According to RPBE, a (0001)-oriented CuCo₃Te₆ surface (No. 162) has an adsorption energy of CH3 by RPBE of 0.75 eV.

At the RPBE level, a (211)-oriented MgPd₂Ga surface (No. 225) (slab: large) shows an adsorption energy of CH3 by RPBE of 0.71 eV.

At the RPBE level, the (100) surface of IrSn2Ge (Cmce) (slab: large) shows an adsorption energy of CH3 by RPBE of 0.89 eV.

At the RPBE level, the (100) surface of B2 NiAl (Pm-3m) (slab: large) shows an adsorption energy of CH3 by RPBE of 0.35 eV.